First-principles data

## clean CoSi2(111) with the surface stacking sequence Si/Co/Si, surface Si atom (bonded to 3 Co and Si, and to I of the adsorbate; level with the adsorbate-free surface's top heavy atom; one of 2 alike) beside reacted SiH2I2 (split into SiH2 (on Co and Si) and 2 × I (on Co and Si)), surface coverage 0.91 nm⁻²
r2SCAN+rVV10 results
remark: other products may be lower
Si-Co bond length (min): 2.22 angstrom
length of the longest silicon–cobalt bond: 2.34 angstrom
r(Si-Si): 2.56 angstrom
Si–I bond length to the adsorbate: 2.76 angstrom